Formula  Symmetry  Case  Method  Remark  Result  measured
hexagonal Hf9Mo4S  #194  -  r²SCAN  -  net spin moment 0.0 Bohr magnetons per atom  -
fcc thorium  -  treated as non-magnetic  r2SCAN+rVV10  -  enthalpy of formation 0.0 eV atom⁻¹  -
coesite (silica)  #15  -  r²SCAN  -  density ρ 2.90 g/cc; ΔE vs. competing phases 14 meV per atom; atomisation energy per atom 6.46 eV atom⁻¹  density 2.62 g/cm³ (low moganite, 298 K, crystallographic), cohesive energy 1853.9 kJ/mol (coesite, 298 K, enthalpy of atomisation from thermochemical data)
monoclinic BiSb7Te12  #12  nitrogen interstitial defect (N(i))  a hydrogen-like model (on r2SCAN+rVV10's band mass)  a hydrogen-like estimate  acceptor ionisation energy (EA − EV) 0.00 eV  -
trigonal Nb10Ge7  #162  -  r²SCAN  −2.50 eV on another face  E_ads(F) from r2SCAN -2.037 eV  -
monoclinic Pd2Pt8Zn  #12  silicon interstitial defect (Si(i))  r²SCAN  -  interstitial silicon binding energy 0.14 eV; ΔV on adding one Si atom 19.0 Å3; total magnetic moment of the cell with one extra Si atom relative to the pristine cell 0.00 Bohr magnetons  -
orthorhombic TlCu4Te3  #47  treated as non-magnetic  r²SCAN  -  enthalpy of formation -0.1 eV atom⁻¹  -
triclinic Sr2Sc2(B2O5)(BO3)2  #2  -  DD-r2SCANH with spin-orbit coupling  -  computed band gap Eg 8.3 eV  -